First-principles data

| formula | symmetry | system | functional | cell volume per atom [Å3/atom] |
|---|---|---|---|---|
| Ti₃Nb₂N₅ | Immm, No. 71 | - | GGA-PBEsol | 9.8 |
| WNbSi₄ | Amm2, No. 38 | +1.2% biaxial strain in the (010) plane | PET-OMAD-S (machine-learned potential) | 14.2 |
| AlInScN₃ | I4mm, No. 107 | +1.5% biaxial strain in the (001) plane | DFT-LDA | 10.7 |
| Al₂ZnCSi | P3m1, No. 156 | at 3 GPa | r²SCAN | 15.8 |
| Cd₄S₃Te | P3m1, No. 156 | - | GGA-PBEsol | 27.0 |
| SnSi₂CGe₂ | Imm2, No. 44 | - | MACE-MPA-0 (machine-learned potential) | 19.5 |
| In₄PAsSb₂ | Aem2, No. 39 | - | DFT-LDA | 29.7 |
| Mg3Bi2S2Cl8 | C2/m | - | r²SCAN+D3(BJ) | 24.3 |